Calculated properties

When C15H14O5S [P-1] is calculated with r2SCAN + spin-orbit coupling, the hole-band spin splitting is 0.00 meV, the VB spin-splitting coefficient α is 0.00 eV Å, the spin-orbit-induced spin splitting in the conduction band is 0.00 meV and the spin-splitting parameter α of the conduction band is 0.00 eV Å.
We ran r2SCAN + spin-orbit coupling on RbPaN2 [R-3m] and found that its hole-band spin splitting is 0.00 meV, its VB spin-splitting coefficient α is 0.00 eV Å, its spin-orbit-induced spin splitting in the conduction band is 0.00 meV and its spin-splitting parameter α of the conduction band is 0.00 eV Å.
We ran r2SCAN + spin-orbit coupling on Al2PbS4 [Cccm] and found that its hole-band spin splitting is 0.00 meV, its VB spin-splitting coefficient α is 0.00 eV Å, its spin-orbit-induced spin splitting in the conduction band is 0.00 meV and its spin-splitting parameter α of the conduction band is 0.00 eV Å.
When Cl7Sc3Te [P3m1] is calculated with r2SCAN + spin-orbit coupling, the hole-band spin splitting is 0.00 meV and the spin-orbit-induced spin splitting in the conduction band is 0.00 meV.